Simulation summary

Q: What does rev-vdW-DF2 give for Na2TiS3 (C2/m)?
A: The crystallographic density D_x is 2.72 g/cm³ and the ΔE vs. competing phases is -38 meV atom⁻¹.

Task: estimate the r2SCAN+rVV10 result for KCuHfS3 (No. 63).
Answer: crystallographic density D_x 5.01 g/cm³, ΔE vs. competing phases -91 meV atom⁻¹ and energy of cohesion 4.98 eV atom⁻¹

Task: estimate the r²SCAN result for AgMnSi2O6 (C2/c).
Answer: crystallographic density D_x 4.76 g/cm³, ΔE vs. competing phases 103 meV atom⁻¹ and energy of cohesion 5.56 eV atom⁻¹

Task: estimate the PBE result for LaTiTaO6 (No. 163).
Answer: crystallographic density D_x 6.21 g/cm³, ΔE vs. competing phases 7 meV atom⁻¹ and energy of cohesion 7.22 eV atom⁻¹

Task: estimate the r²SCAN result for IrOsSbTe3 (P21).
Answer: crystallographic density D_x 11.00 g/cm³, ΔE vs. competing phases 24 meV atom⁻¹ and energy of cohesion 4.39 eV atom⁻¹

Q: What does PBE give for L10 CoPt (No. 123)?
A: The crystallographic density D_x is 15.60 g/cm³, the ΔE vs. competing phases is -9 meV atom⁻¹, the energy of cohesion is 5.36 eV atom⁻¹ and the total density of states (TDOS) at E_F is 1.04 per eV per atom.
As measured, CoPt (phase not stated) has a density of 15.74 g/cm³ (annealed, partially ordered).

Q: What does r²SCAN give for GaAlTe2 (Pmn21)?
A: The crystallographic density D_x is 4.43 g/cm³, the ΔE vs. competing phases is 101 meV atom⁻¹ and the energy of cohesion is 3.10 eV atom⁻¹.

Q: What does r2SCAN+U give for RbCoF4 (No. 189)?
A: The crystallographic density D_x is 3.88 g/cm³ and the ΔE vs. competing phases is 32 meV atom⁻¹.

Q: What does PBE give for WSi2N4 (P63/mmc)?
A: The crystallographic density D_x is 6.13 g/cm³, the ΔE vs. competing phases is -75 meV atom⁻¹ and the energy of cohesion is 6.44 eV atom⁻¹.

Task: estimate the PBE result for Rb2FeCl6 (No. 139).
Answer: crystallographic density D_x 2.84 g/cm³, ΔE vs. competing phases 24 meV atom⁻¹ and energy of cohesion 2.97 eV atom⁻¹

Q: What does r2SCAN+U give for Li7CuFe2O10 (No. 5)?
A: The crystallographic density D_x is 3.87 g/cm³ and the ΔE vs. competing phases is 27 meV atom⁻¹.

Task: estimate the PBE result for LiPtIn4 (No. 97).
Answer: crystallographic density D_x 8.65 g/cm³, ΔE vs. competing phases 39 meV atom⁻¹, energy of cohesion 3.03 eV atom⁻¹ and total density of states (TDOS) at E_F 0.42 per eV per atom

Task: estimate the PBE result for KFe2P2 (No. 139).
Answer: crystallographic density D_x 3.85 g/cm³, ΔE vs. competing phases -3 meV atom⁻¹, energy of cohesion 4.07 eV atom⁻¹ and total density of states (TDOS) at E_F 0.76 per eV per atom

Task: estimate the r²SCAN result for Ca2CuFeN2 (No. 132).
Answer: crystallographic density D_x 4.09 g/cm³ and energy of cohesion 4.38 eV atom⁻¹

Q: What does r2SCAN+U give for Ca2VTcO6 (No. 14)?
A: The crystallographic density D_x is 4.82 g/cm³.

Q: What does r2SCAN+rVV10 give for TlYCdTe3 (No. 160)?
A: The crystallographic density D_x is 6.34 g/cm³, the ΔE vs. competing phases is 24 meV atom⁻¹ and the energy of cohesion is 3.57 eV atom⁻¹.

Task: estimate the r²SCAN result for Ba2Pt (No. 164).
Answer: crystallographic density D_x 5.64 g/cm³, energy of cohesion 3.97 eV atom⁻¹ and total density of states (TDOS) at E_F 0.46 per eV per atom

Q: What does BEEF-vdW give for LaCrO4F (No. 62)?
A: The crystallographic density D_x is 3.80 g/cm³.

Task: estimate the PBE result for K3VSe4 (No. 161).
Answer: crystallographic density D_x 3.10 g/cm³, ΔE vs. competing phases -109 meV atom⁻¹ and energy of cohesion 3.36 eV atom⁻¹

Q: What does r²SCAN give for Co2SiO4 (I-42d)?
A: The crystallographic density D_x is 4.39 g/cm³ and the energy of cohesion is 5.56 eV atom⁻¹.
Measurements on Co2SiO4 (Pnma) find a density of 4.68 g/cm³.

Q: What does PBE give for RhAs2 (No. 14)?
A: The crystallographic density D_x is 7.85 g/cm³, the ΔE vs. competing phases is -55 meV atom⁻¹ and the energy of cohesion is 4.39 eV atom⁻¹.
Experiment gives it a density of 8.15 g/cm³ (CoSb2 type, X-ray density, X-ray diffraction).

Task: estimate the PBE result for Mn3Si2O5(OH)4 (No. 157).
Answer: crystallographic density D_x 3.13 g/cm³, ΔE vs. competing phases 64 meV atom⁻¹ and energy of cohesion 4.91 eV atom⁻¹

Task: estimate the r²SCAN result for CdPo (F-43m).
Answer: crystallographic density D_x 6.93 g/cm³, ΔE vs. competing phases -220 meV atom⁻¹, energy of cohesion 1.99 eV atom⁻¹ and total density of states (TDOS) at E_F 0.00 per eV per atom
As measured, CdPo (F-43m) has a density of 7.2 g/cm³ (sphalerite).

Task: estimate the r²SCAN result for KCuSe (No. 129) (spin-unpolarized).
Answer: crystallographic density D_x 4.41 g/cm³ and energy of cohesion 3.15 eV atom⁻¹